First-principles data

compound & symmetry & system & method & remark & result \\
\hline
one Sn atom on free-standing graphene with a 21.8° tilt boundary of pentagons and heptagons & - & - & r2SCAN+rVV10 & not checked against measurements & activation energy for penetration of the sheet from the site where it lands 7.68 eV \\
HfZrO4 & Cmmm & Bi on Zr's site, in the growth that favours it most, with chemical potentials relative to the elements of -1.56 eV for Bi and -9.04 eV for Zr & r2SCAN with HSE06 band edges & the host itself is unstable; the chemical potentials are unsure; not checked against measurements & formation energy in the +1 charge state with the Fermi level at the valence band maximum -0.77 eV; formation energy in the 0 charge state with the Fermi level at the valence band maximum 1.30 eV; formation energy in the -1 charge state with the Fermi level at the valence band maximum 3.11 eV; formation energy with the Fermi level at midgap 0.46 eV \\
gas-phase reaction SiH3(OMe) → SiH3 + OMe & - & - & a collision-limit estimate on r2SCAN-D4//PBE0-D3(BJ) & not checked against measurements & log10 k$_∞$ (s⁻¹), upper bound, 200 °C -28.5; log10 k$_∞$ (s⁻¹), upper bound, 300 °C -20.4; log10 k$_∞$ (s⁻¹), upper bound, 400 °C -14.7 \\
bare (111) face of Pt & - & one impact of a neutral 14.3 eV Xe atom, target at 0 K, bombarded at 45° to the normal, line of incidence 1.72 and 1.99 Å from two Pt atoms in the top surface plane & r2SCAN molecular dynamics & one trajectory, not a mean & maximum xenon penetration past the outermost surface atom (negative if short of it) -1.68 Å; distance of closest approach between the projectile and any Pt atom 2.11 Å; highest recoil energy among the slab's platinum atoms 1.90 eV \\
gas-phase reaction MgCp(NHtBu) → MgCp + NHtBu & - & - & PBE0-D3(BJ) & not checked against measurements & BDE_298 303.3 kJ/mol; entropy of reaction at 298 K and 1 bar 163 J/(mol K) \\
O(2×1)/Mo(110) with threefold-hollow adsorption at θ_O = 0.5 & - & O atom (bonded to N, and to Mo of the surface) of intact adsorbed NO, surface coverage 0.89 nm⁻² & r2SCAN+rVV10 & a bond of the surface opens & internuclear distance of the oxygen-nitrogen bond 1.36 Å; adsorbate–surface O–Mo bond length 2.02 Å; z − z(top heavy atom of the adsorbate-free surface) 0.8 Å \\
4H-SiC & P63mc & Li on Si's site, on the 2a site with 4 C neighbours at a mean 1.88 Å & DD-RSH-CAM & a charge may not be stable & trap level E$_t$ − E$_v$ (0/+1) 0.40 eV; trap depth E$_c$ − E$_t$ (0/+1) 2.94 eV; trap level E$_t$ − E$_v$ (−1/0) 1.28 eV; trap depth E$_c$ − E$_t$ (−1/0) 2.05 eV; trap level E$_t$ − E$_v$ (−2/−1) 1.67 eV; trap depth E$_c$ − E$_t$ (−2/−1) 1.66 eV \\
B + Hf system (two neutral atoms in free space) & - & lowest electronic state found, relative to the separated-atom limit & scalar-relativistic CCSD(T) & not checked against measurements & interatomic potential at 0.15 Å 10614.4 eV; interatomic potential at 0.2 Å 5842.9 eV; interatomic potential at 0.25 Å 3539.4 eV; interatomic potential at 0.35 Å 1562.6 eV; interatomic potential at 0.4 Å 1086.3 eV; interatomic potential at 0.45 Å 772.0 eV \\
(Al, V):ZrO$_2$, antipolar orthorhombic Pbca, Al/(all cations) = 9.38%, V/(all cations) = 9.38% & - & stress-free, Zr$_{26}$Al$_3$V$_3$O$_{64}$ SQS supercell, one configuration & r2SCAN+rVV10 & not checked against measurements & calculated band gap (counting any defect levels) 2.08 eV \\
gaseous Re(NH2) & - & name: amidorhenium & ωB97M-V//ωB97X-D3(BJ) & a structure keeps a stray imaginary mode & energy of the optimised anion relative to the vertically formed anion -0.18 eV \\
removal of the CH$_2$C(CH)CH$_2$ ligand from adsorbed Ru(CH$_2$C(CH)CH$_2$) on Ru(10$\bar{1}$5) to form Ru* + CH$_2$C(CH)CH$_2$* & - & - & RPBE//rev-vdW-DF2 & this method puts whole depositions too far uphill & reaction energy relative to isolated adsorbed species, without coadsorbate interactions -0.14 eV \\
NiAl deposition on NiAl(110) (mixed Al/Ni termination) by two-step Ni(CO)$_4$–Al(CH$_3$CH(CH$_2$)CH$_3$)3 thermal ALD cycles & - & doses: 10 Pa for 2 s then 100 Pa for 10 s, with 5 s purges & a mean-field microkinetic model on rev-vdW-DF2 (worse than guessing on published processes) & this model missed its lab check; growth from the precursor alone may be false; the model has no sink for the precursor's carbon, so any that stays limits growth; unlimited, CVD-like growth from an endless supply of gas, off the film's composition, with solid C favoured & net Al atom uptake per ALD cycle at 100 °C 0.00 atoms/nm²; net Ni atom uptake per ALD cycle at 100 °C 4.0 atoms/nm²; net Al atom uptake per ALD cycle at 200 °C 0.043 atoms/nm²; net Ni atom uptake per ALD cycle at 200 °C 300 atoms/nm² \\
amorphous TiO$_2$ surface with an OH density of 4.1 nm⁻² & - & reaction O-H* + MoOF4 → O-MoOF3* + HF, at a gas pressure of 10 Pa, in a 1.46 nm² simulation cell & transition-state theory on HSE06-D3(BJ)//r2SCAN+rVV10 & r2SCAN+rVV10 missed its lab check on sticking probabilities; one patch of a glass that a learned potential made & log10 of the net rate per site in s⁻¹ at 150 °C, ignoring competing reactions 4.3; log10 of the net rate per site in s⁻¹ at 250 °C, ignoring competing reactions 4.2; log10 of the net rate per site in s⁻¹ at 350 °C, ignoring competing reactions 4.1; log10 of the net rate per site in s⁻¹ at 450 °C, ignoring competing reactions 3.8 \\
Ti–O bond scission in Ti(OH)$_3$-OTi(OH)$_3$, a molecular model of TiO$_2$, via acidic hydrolysis with H$_3$O⁺ in water & - & 3 additional explicit water molecules, 1 M etchant, hydrolysis & ωB97M-V/SMD//B3LYP-D4 & this method missed its lab check; includes the metal's uptake of water; the metal may hold too few waters; forms with a further bridge, which can be much lower, were left out & reactant complex (RC) electronic energy relative to infinitely separated reactants -85.7 kJ/mol; electronic barrier to Ti–O bond scission measured from the separated reactants -44.2 kJ/mol; electronic energy change from the isolated reactants to the product complex -49.1 kJ/mol \\
gas-phase dissociative electron attachment e⁻ + Rh(MeCp)(C2H4)2 → Rh(C2H4)2⁻ + MeCp & - & - & PBE0-D3(BJ)//ωB97X-D3(BJ) & not checked against measurements & 0 K thermochemical threshold energy 2.33 eV \\
gaseous SbF3⁻ & - & doublet, anion of: antimony trifluoride & ωB97X-D3(BJ) & - & harm. freq. (mode 1/6, ascending) 68 cm^-1; harm. freq. (mode 2/6, ascending) 154 cm^-1; harm. freq. (mode 3/6, ascending) 252 cm^-1; harm. freq. (mode 4/6, ascending) 410 cm^-1; harm. freq. (mode 5/6, ascending) 427 cm^-1; harm. freq. (mode 6/6, ascending) 570 cm^-1 \\
V_O defect in amorphous Ga-Zn oxide, Ga/Zn = 1/5 & - & 150-atom supercell, sample 5 & HSE06 (relaxed in HSE06) + transition-state theory with r2SCAN prefactors & a learned potential made the glass; not checked against measurements & log10(D [cm²/s]) (q = +2, T = 100 °C) -21.4; log10(D [cm²/s]) (q = +2, T = 200 °C) -17.2; log10(D [cm²/s]) (q = +2, T = 300 °C) -14.4; log10(D [cm²/s]) (q = +2, T = 400 °C) -12.5 \\
amorphous In-Ga-Zn-O (In:Ga:Zn = 3:1:2) & - & O atom (bonded to 1 In and 2 Zn; to 2 In and 2 Zn without the defect; 2.76 Å from the defect) at interstitial H (charge -1; as a hydroxyl; nearest metals In at 2.7 Å, In at 2.8 Å, In at 2.8 Å, Ga at 2.9 Å and Zn at 3.3 Å) & LAK on r2SCAN geometries & such values missed their lab check; a learned potential made the glass; it may ionize in a larger cell; metals trap two of the electrons, and in HSE06 such forms are almost never as stable as charge +1 & ¹⁷O QCC (C_Q) 2.65 MHz \\
addition RuOF$_4$(g) + NH$_3$(g) → Ru(NH$_2$)(OH)F$_4$(g) & - & - & ωB97X-D3(BJ) & spin-contaminated & entropy of activation at 298 K with respect to the free reactants (singlet channel, 1 bar standard state) -142.9 J/(mol K); zero-point energy of the singlet transition state relative to the separated reactants -3.6 kJ/mol \\
rutile MgF$_2$ & - & H$_{F}$ defect & r2SCAN with HSE06 band edges & the host's gap may be too narrow & trap level E$_t$ − E$_v$ (0/+2) 3.98 eV; trap depth E$_c$ − E$_t$ (0/+2) 5.49 eV \\
reaction C2* → 2 C* on Al/Sc-terminated Al3Sc(111) precovered with 13.8 Al per nm² & - & 1.16 nm² of surface per periodic cell & optB88-vdW//rev-vdW-DF2 & the same calculation in rev-vdW-DF2 missed its lab check on clean surfaces' barriers & activation energy from the adsorbed reactant 0.32 eV; E$_{TS}$ − E(separately adsorbed products) 1.42 eV; transition-state energy relative to that on the clean surface, both referenced to the gas phase -0.55 eV \\
hexagonal Ti$_2$AlC & #194 & hydrogen trapped by the carbon vacancy, H coordinated by 6 Ti, vacancy formation energy included, H referenced to H$_2$ gas and removed C to elemental C & r2SCAN+rVV10 on rescaled r2SCAN geometries & not checked against measurements & solution energy without ZPE correction 2.62 eV; impurity solution energy after r2SCAN zero-point correction 2.63 eV \\
gas-phase protolysis CoCp(CO)2 + HCl → CoCl(CO)2 + CpH & - & - & ωB97X-D3(BJ) & - & r(Co–C) of the reacting bond in the first reactant 2.06 Å; first-reactant Mayer bond order for the Co–C bond that undergoes reaction 2.08; net charge on the Co atom in reactant 1 by Hirshfeld partitioning 0.00 e; separation between the H and Cl atoms of the second reactant's reacting bond 1.28 Å; MBO(H–Cl) for the reacting bond in the second reactant 0.99 \\
H-covered Si(001)-2×1, with one Ge atom just under the site & - & reaction GeH4(g) + H* → GeH3* + H2(g) (exchange with a surface group; the molecule's Ge atom gives one of its own H atoms to the leaving group, and takes the surface's) at a surface Si atom, 2.36 nm² cell & rev-vdW-DF2//r2SCAN+rVV10 & not checked against measurements; a lower path may exist & barrier height referenced to the adsorbed state 1.94 eV; transition-state energy relative to the separated reactants 1.74 eV; backward barrier from the adsorbed products 2.11 eV; overall activation energy, largest rise from any state to a later one, with desorption included 1.94 eV \\